First-principles data

| Crystal | Symmetry | System | Functional | Remark | 50% accumulation frequency of the lattice thermal conductivity [THz] | Phonon MFP at 50% thermal conductivity accumulation [nm] |
|---|---|---|---|---|---|---|
| periclase (MgO) | - | substitutional boron on the magnesium site (B_{Mg}), charge -1, B relaxed off the site, no free-carrier scattering, 1e20 defects/cm³, 300 K, relaxation-time approximation | PBEsol (partly with r2SCAN force constants) + T-matrix and Boltzmann transport | the same calculation in r2SCAN missed its lab check on dopants that give free carriers; the defect's scattering is probably a little low | 5.8 | 23 |
| ZnInGaO4 | No. 160 | substitutional boron on the indium site (B_{In}), ordered model, neutral, B relaxed off the site, like an interstitial beside a vacancy, 1e20 defects/cm³, 300 K, relaxation-time approximation | PBEsol (partly with r2SCAN force constants) + T-matrix and Boltzmann transport | the same calculation in r2SCAN missed its lab check; the real, disordered material conducts heat much less well | 1.3 | 230 |
| 4H-SiC | - | interstitial aluminum (Al_{i}), 4H polytype, charge +3, no free-carrier scattering, 1e20 defects/cm³, 300 K, relaxation-time approximation | PBEsol (partly with r2SCAN force constants) + T-matrix and Boltzmann transport | the same calculation in r2SCAN missed its lab check on dopants that give free carriers; the defect's scattering is probably a little low | 3.5 | 1100 |
| wurtzite AlN | P63mc | Ru on Al's site, charge +1, no free-carrier scattering, 1e20 defects/cm³, 300 K, relaxation-time approximation | r2SCAN + T-matrix and Boltzmann transport | this method missed its lab check on dopants that give free carriers; the defect's scattering is probably a little low | 6.1 | 71 |
| zinc-blende InP | - | substitutional tellurium on the phosphorus site (Te_{P}), charge +1, no free-carrier scattering, 1e20 defects/cm³, 300 K, relaxation-time approximation | PBEsol (partly with r2SCAN force constants) + T-matrix and Boltzmann transport | the same calculation in r2SCAN missed its lab check on dopants that give free carriers; the defect's scattering is probably a little low | 1.1 | 220 |
| cubic diamond (C) | - | substitutional Mn, -1 charge state, 1 × 10²⁰ defects per cm³, at 300 K within the relaxation time approximation, excluding scattering by free carriers | PBEsol (partly with r2SCAN force constants) + T-matrix and Boltzmann transport | the same calculation in r2SCAN missed its lab check on dopants that give free carriers; from a small supercell, whose images affect the defect strongly | 5.5 | 860 |
| zinc-blende BP | No. 216 | substitutional tin on the phosphorus site (Sn_{P}), charge -1, no free-carrier scattering, 1e20 defects/cm³, 300 K, relaxation-time approximation | PBEsol (partly with r2SCAN force constants) + T-matrix and Boltzmann transport | the same calculation in r2SCAN missed its lab check on dopants that give free carriers | 5.6 | 110 |
| zinc-blende GaAs | No. 216 | substitutional hydrogen on the arsenic site (H_{As}), charge +2, H relaxed off the site, no free-carrier scattering, 1e20 defects/cm³, 300 K, relaxation-time approximation | HSE06 (partly with r2SCAN force constants) + T-matrix and Boltzmann transport | the same calculation in r2SCAN missed its lab check on dopants that give free carriers; the defect's scattering is probably a little low; rough, as an atom is too loosely held to be harmonic | 1.2 | 100 |
| β-Ga2O3 | No. 12 | O vacancy, threefold (two tetrahedral Ga neighbors) O site, charge +2, no free-carrier scattering, 1e20 defects/cm³, 300 K, relaxation-time approximation | r2SCAN + T-matrix and Boltzmann transport | this method missed its lab check on dopants that give free carriers; the defect's scattering is probably a little low; a lower structure may have been missed; this charge state may not be the stable one | 1.8 | 78 |
| bixbyite In2O3 | - | substitutional selenium on the oxygen site (Se_{O}), neutral, 1e20 defects/cm³, 300 K, relaxation-time approximation | r2SCAN + T-matrix and Boltzmann transport | this method missed its lab check | 1.2 | 180 |
| alpha-Al2O3 | No. 167 | substitutional gadolinium on the aluminum site (Gd_{Al}), neutral, 1e20 defects/cm³, 300 K, relaxation-time approximation | PBEsol (partly with r2SCAN force constants) + T-matrix and Boltzmann transport | the same calculation in r2SCAN missed its lab check; may not be converged in the phonon mesh | 5.3 | 26 |